Calculated properties

DD-PBE0 on HSE06 geometries run on monoclinic hafnium(IV) oxide (P2_1/c), Ir atom occupying a Hf lattice site (IrHf), charge 0, spin 1/2, about C1 symmetry, nucleus: Hf with 7 O at 2.05 to 2.29 Å, 3.35 Å from the atom with the most spin finished: net spin on the atom (in its Voronoi cell) = 0.001 electrons
DD-PBE0 on HSE06 geometries run on beta-carborundum, Au atom occupying a Si lattice site (AuSi), 3C polytype, charge 0, spin 3/2, about Td symmetry, nucleus: Si with 4 C at 1.89 Å, 5.34 Å from the atom with the most spin, mean of 12 alike finished: net spin on the atom (in its Voronoi cell) = 0.000 electrons
HSE06 run on monoclinic ZrO2 (P21/c), Si on Zr's site next to Ta on Zr's site, charge 0, spin 1/2, about C1 symmetry, nucleus: Zr with 7 O at 2.04 to 2.28 Å, 3.47 Å from the atom with the most spin (remark: this charge is never the stable one) finished: net spin on the atom (in its Voronoi cell) = 0.011 electrons, net s spin on the atom (in its PAW sphere) = 0.003 electrons, net p spin on the atom (in its PAW sphere) = 0.001 electrons, net d spin on the atom (in its PAW sphere) = 0.009 electrons
r2SCAN on HSE06 geometries run on HfZrO4 (Pc), Ga on Hf's site next to W on Hf's site, polar orthorhombic phase, Hf and Zr in alternate (001) planes, charge -2, spin 3/2, about C1 symmetry, nucleus: W with 6 O at 2.05 to 2.20 Å, part of the defect and with the most spin finished: net spin on the atom (in its Voronoi cell) = 2.140 electrons
PBEsol on HSE06 geometries run on diamond cubic elemental silicon (Fd-3m), Zn-Se pair (ZnSi–SeSi), charge +1, spin 1/2, about Cs symmetry, nucleus: Si with 4 Si at 2.35 to 2.36 Å, 3.8 Å from the atom with the most spin, mean of 2 alike, the higher in isotropic coupling's size of 2 such (remark: probably depends on the cell's size) finished: net spin on the atom (in its Voronoi cell) = 0.016 electrons